First-principles data

HSE06 hybrid DFT gives Bi2O2S (#58) a calculated lowest direct bandgap of 2.103 eV.

MACE-MPA-0 (machine-learned potential) gives Te4V2Zn (#12) (remark: without LO-TO splitting) a top zone-centre optical mode of 219 cm^-1.

MACE-MPA-0+D3(BJ) (machine-learned potential) predicts that Ba3NiO4 (#167) has a cell volume per atom of 18.8 A^3/atom.

DFT (PBEsol) gives Pb4STe3 (#12) (+0.75% [010] uniaxial strain) (remark: doubtful) an ε_∞ (isotropic average) of 27.07 and a direction-averaged n(0) of 5.203.

r2SCAN meta-GGA gives CsRbOsO2F4 (Cm) (-3% biaxial strain in the (001) plane) a longest Cs bond length in the first coordination shell of 3.413 Å and an out-of-plane strain normal to (001) of 3.432 %.

DFT (PBEsol) gives CaLaAg2As2 (P-3m1) (on the lattice of CaLaPd2As2) an electronic DOS in a window of about ±0.2 eV centered on the Fermi energy of 0.349 states/eV per atom, a direction-averaged Drude plasma frequency of 2.731 eV, a basal-plane Drude plasma energy ħω_p of 3.006 eV, a Drude plasma frequency for light polarized along c of 2.075 eV, a ⟨ρλ⟩ (orientational average) of 28.30 10⁻¹⁶ Ω m² and a ρλ figure of merit for basal-plane transport of 23.83 10⁻¹⁶ Ω m².

rVV10 predicts that Mo4SSe7 (#8) (with the lattice vectors of Zr4Se7S) has a magnetic moment of 0.01 μ_B/atom.

HSE06 hybrid DFT predicts that Ir3Ni (#187) has an electronic DOS in a window of about ±0.2 eV centered on the Fermi energy of 0.967 states/eV per atom and an average v_F of 4.775 10⁵ m/s.

HSE06 hybrid DFT predicts that AuV (#129) (pressure: 16 GPa) has an electronic DOS in a window of about ±0.2 eV centered on the Fermi energy of 0.410 states/eV per atom, a near-E_F spin polarization of 24.19 % and a maximum local spin moment of 0.876 μ_B.

r2SCAN meta-GGA predicts that HfNi3TiW (#160) has a D_calc of 11.49 g cm⁻³, an average nearest-neighbor distance ⟨d_NN⟩ of 2.577 Å, a unit-cell parameter a of 4.926 Å, a cell length c of 12.09 Å, a mean Ni–neighbor distance (6 nearest neighbors) of 2.464 Å and a mean W–neighbor distance (6 nearest neighbors) of 2.466 Å.

PET-OMat-S (machine-learned potential) predicts that AuSbSr2 (#123) has a lowest zone-center optical phonon frequency (negative if imaginary) of 12.59 cm^-1.

GAM predicts that IrNbZn (#187) has a calculated band-gap energy of 0.00 eV.